Calculations on La2MgGeO6 in R-3 with hybrid DFT (HSE06) yield a theoretical lowest direct bandgap of 6.10 eV.